{"compound": "α-cristobalite SiO2(101) surface with 4.9 Cl atoms per nm²", "system": "reaction MoCl5 → MoCl4* + Cl* (opening one of the surface's Si-O bonds), A = 1.63 nm² per cell", "method": "HSE06-D3(BJ)//r2SCAN+rVV10", "remark": "r2SCAN+rVV10 missed its lab check on barriers; a lower path may exist", "activation energy Ea referenced to the adsorbed state [eV]": 3.29, "apparent activation energy relative to the separated reactants [eV]": 2.75}
{"compound": "pristine TiN(100)", "system": "reaction [C5H7O2]* + Ru(cymene)(chd) → [C5H7O2]Ru(cymene)* + chd (Ru(cymene)(chd) = (1,3-cyclohexadiene)(p-cymene)ruthenium) at a full inhibitor layer of acetylacetone (enol) (bound by Hacac → C5H7O2* + ½ H2; 3.4 per nm²), A = 1.78 nm² per cell", "method": "optB88-vdW//r2SCAN+rVV10", "remark": "not checked against measurements; from a constrained structure, not a true saddle", "apparent activation energy relative to the separated reactants [eV]": 4.56}
{"compound": "amorphous HfO2 surface with 6.7 F atoms per nm²", "system": "MoO2Cl2 adsorbed on a full inhibitor layer of (dimethylamino)trimethylsilane (bound by SiMe3(NMe2) + F* → C2H6N* + SiC3H9F; 2.5 per nm²), less one molecule per cell,, A = 1.19 nm² per cell", "method": "transition-state theory on HSE06-D3(BJ)//r2SCAN+rVV10", "remark": "not checked against measurements; one patch of a glass that a learned potential made; the slab has a lower form; with estimated vibrations", "Arrhenius Ea for molecular desorption at 400 °C [eV]": 1.41, "log10 of the rate coefficient for molecular desorption in s⁻¹ at 250 °C": 4.5, "log10 of the rate coefficient for molecular desorption in s⁻¹ at 400 °C": 7.5, "log10 of the rate coefficient for molecular desorption in s⁻¹ at 550 °C": 9.4}
{"compound": "clean W(110)", "system": "reaction MoCl5 → MoCl4* + Cl* at a full inhibitor layer of 1,2-ethanedithiol (bound by ethanedithiol → C2H5S2* + ½ H2; 3.4 per nm²), less one molecule per cell,, surface cell area 1.48 nm², p = 10 Pa", "method": "transition-state theory on optB88-vdW//r2SCAN+rVV10", "remark": "not checked against measurements; an unconfirmed saddle; other bonds change too; the inhibitors move aside, over an unknown barrier; the product can fall back, so it assumes a further step that takes 1 s; with estimated vibrations", "base-10 logarithm of the per-site net rate in s⁻¹ at 250 °C, assuming no competing reactions": 3.8, "base-10 logarithm of the per-site net rate in s⁻¹ at 400 °C, assuming no competing reactions": 3.2, "base-10 logarithm of the per-site net rate in s⁻¹ at 550 °C, assuming no competing reactions": 2.9}